Computed values

formula; symmetry; system; method; remark; result
AlLa3Zn2; P4/mmm; -; PET-OMat-S (machine-learned potential); -; "elastic constant C44 34.60 GPa; Poisson's ratio (Hill average) 0.282; longitudinal speed of sound in a polycrystal 3.595 km/s; transverse speed of sound in a polycrystal 1.980 km/s; elastic Debye temperature 219.3 K"
CaCl4Cu; I4/mcm; -; PET-OMat-S (machine-learned potential); -; "shear modulus (Hill average) 13.49 GPa; Young's modulus (Hill average) 36.34 GPa; elastic constant C11 57.11 GPa; elastic constant C12 32.01 GPa; elastic constant C13 25.37 GPa; elastic constant C33 77.99 GPa"
AlLa2Pd3Si4; P-4m2; neutral vacancy on the silicon sublattice (VSi) (site 1 of 3), 40-atom cell, μ_i = μ_i(pure element); PBEsol; -; formation energy 1.7 eV
Ag2AlLa8(110) surface; C2/m; 4.9 Å thick film; r2SCAN-L; -; work function 2.9 eV
Ba2CaS3; P-3m1; arsenic-for-sulfur substitution (AsS) (next to 3 Ba and 3 Ca), 1 out of 12; HLE17; -; "net spin moment of the cell 0.995 μB; largest spin moment on one atom 0.389 μB"
BaBi4CaMn4; Pm; -; r2SCAN+rVV10; "not the ground state; doubtful: it includes the strain energy of another functional's geometry"; formation energy -0.4 eV per atom
HfIr3B4; P63/m; neutral B-on-Ir antisite, 32-atom cell; r2SCAN; -; density of states within about 0.4 eV of the Fermi level 0.218 states/eV per atom
NbSiTi(10-10) surface; P-62m; 11.7 Å thick film; HSE06; -; work function 4.0 eV
Al3Cu12Ge; Im-3m; -; PBEsol; -; volume 12 Å³ per atom
CRb(010) surface; Pnma; 4.7 Å thick film; AM05; doubtful: it includes the strain energy of another functional's geometry; surface energy 0.2 J/m²
RuIr3; P4/mmm; Au substituting for Ir (next to 8 Ir and 4 Ru), 1 in 24; r2SCAN; -; density of states within about 0.4 eV of the Fermi level 0.896 states/eV per atom
AlAuTi(11-20) surface; P6_3/mmc; 4.4 Å thick film; HSE12s; -; work function 4.7 eV